Computed values

Task: estimate the DFT (r2SCAN) result for the Cu-Zn-Bi compound CuZnBi [F-43m, #216].
Answer: V/N 20.1 Å^3/atom

Q: What does DFT-PBEsol give for the (100) surface plane of Hf-Zr-Sn compound HfZrSn [P4/nmm, #129] (film thickness 10.2 Å)?
A: The vacuum work function is 3.95 eV.

Q: What does DFT (r2SCAN) give for Sb substituting for In in AuIn2 [Fm-3m] (1 in 16)?
A: The electronic density of states near the Fermi level (within about 0.4 eV) is 0.323 states/eV per atom.

Task: estimate the DFT-PBEsol result for platinum at the nickel position in Nb-Ni-Zn compound NbNi2Zn3 [P4/mmm, #123] (1 out of 8).
Answer: substitution energy -0.54 eV

Task: estimate the DFT-PBEsol result for the Nb-Mo-Co compound NbMoCo4 [P-3m1, #164].
Answer: electronic density of states near the Fermi level (within about 0.4 eV) 1.527 states/eV per atom, spin polarisation of the electronic states near the Fermi level -2.47 %, Hill-averaged shear modulus GH 118.9 GPa, E_VRH 310.8 GPa, C11 457.6 GPa and C12 170.9 GPa

Q: What does DFT (r2SCAN) give for SrPtZn [P-62m]?
A: The ΔEf is -0.71 eV per atom.

Q: What does DFT (r2SCAN) give for the (110) surface plane of ordered Hg0.5Zn0.5Se [I-42d, #122] (film thickness 6.3 Å)?
A: The E_vac − E_CBM is 4.20 eV.

Q: What does PET-OMAD-S (machine-learned potential) give for the (001) surface plane of V-Pt compound V11Pt [Immm, #71] (film thickness 18.7 Å)?
A: The γ_surf is 2.86 J m⁻².

Q: What does AM05 give for a neutral tellurium vacancy defect (site 3 of 4) in zinc aluminum telluride Zn3Al2Te6 [R3, #146] (33-site supercell, all Δμ = 0 relative to the elemental phases) (remark: doubtful: it includes the strain energy of another functional's geometry)?
A: The energy of formation is 2.48 eV.

Task: estimate the DFT-PBEsol result for aluminum at the zinc position in Ir-Zn-Ga compound Ir2Zn2Ga [P4/mbm, #127] (1 out of 12).
Answer: electronic density of states near the Fermi level (within about 0.4 eV) 0.322 states/eV per atom

Task: estimate the DD-r²SCANH result for Zr3GeO8 [I-42m, #121].
Answer: theoretical largest energy gap near the Fermi level 6.527 eV and theoretical energy gap between occupied and unoccupied states 6.527 eV

Task: estimate the DFT-PBEsol result for the (10-11) surface plane of titanium [P6/mmm, #191] (film thickness 20.5 Å).
Answer: γ_surf 2.21 J m⁻²
As measured, Ti (phase not stated) has a mean surface energy of 1.7 J/m² (high temperature, printed temperature unit doubtful).

Q: What does LDA (VWN)+SOC give for the (111) surface plane of fluorite-type uranium dinitride (film thickness 15.1 Å)?
A: The theoretical band gap is 0.57 eV.

Task: estimate the DFT-PBEsol result for W substituting for Mn in a sheet of MgMn2O8 (1 in 6) (remark: doubtful: the run may have ended in a false, metastable or unconverged electronic or spin state).
Answer: theoretical largest energy gap near the Fermi level 1.855 eV and theoretical energy gap between occupied and unoccupied states 0.000 eV

Q: What does r²SCAN+D3(BJ) give for Sr4SeSI4 [C2/m, #12]?
A: The ΔEf is -2.28 eV per atom.

Task: estimate the DFT-PBEsol result for a neutral hafnium vacancy defect in hafnium oxide Hf6O [R-3, #148] (28 atoms/cell).
Answer: electronic density of states near the Fermi level (within about 0.4 eV) 0.697 states/eV per atom

Task: estimate the DFT-PBEsol result for the (110) surface plane of Y-Ag-Zn compound Y4Ag3Zn [P4/mmm, #123] (film thickness 7.5 Å).
Answer: γ_surf 1.17 J m⁻²

Task: estimate the DFT-PBEsol result for a film, in (010) orientation, of Ni-Yb compound NiYb (about 10 Å thick, with copper in place of the outermost nickel).
Answer: mean NN distance 2.596 Å, height difference Δz between the highest and lowest atoms 7.795 Å and distance from a substituent to the closest unsubstituted atom of the slab 2.388 Å

Q: What does r²SCAN+SOC give for the (100) surface plane of Ca-Zn-Ga compound CaZnGa3 [I4mm, #107] (film thickness 4.1 Å)?
A: The electronic density of states near the Fermi level (within about 0.2 eV) is 0.448 states/eV per atom.

Task: estimate the PET-MAD-S 1.6 (machine-learned potential) result for a neutral gold vacancy defect (site 1 of 4) in Mg-Au-Zn compound Mg2Au9Zn [P4/mmm, #123] (24-site supercell, all Δμ = 0 relative to the elemental phases).
Answer: energy of formation 0.38 eV

Task: estimate the DFT (r2SCAN) result for the (110) surface plane of Ti-Ta-W-Al compound TiTaWAl [P4mm, #99] (film thickness 6.9 Å).
Answer: mean NN distance 2.719 Å, film thickness t from the outermost nuclear positions 4.912 Å and shortest interatomic distance 2.680 Å

Task: estimate the MS1 result for Pb4BaTeS4 [Imm2, #44].
Answer: theoretical band gap 0.80 eV

Task: estimate the MACE-MPA-0 (machine-learned potential) result for the (010) surface plane of nickel aluminum phosphide Ni2AlP [P21/c, #14] (film thickness 5.4 Å).
Answer: γ_surf 1.43 J m⁻²

Task: estimate the SevenNet-0 (machine-learned potential) result for a neutral hafnium antisite on the tin site (site 1 of 2) in Sn2HfGeO8 [Cm, #8] (36-site supercell, all Δμ = 0 relative to the elemental phases).
Answer: energy of formation -5.59 eV